Compound & Symmetry & System & Method & D_calc [g cm⁻³] & Nearest-neighbor distance averaged over all atoms [angstrom] & a [angstrom] & Length of lattice vector b [angstrom] & Unit-cell parameter c [angstrom] & Average bond length from Se to its 6 closest atoms [angstrom] \\
\hline
Se1 Sn6 Te1 & No. 47 & 1 + 1 superlattice & PBEsol & 6.827 & 2.991 & 4.291 & 6.125 & 8.504 & 2.977 \\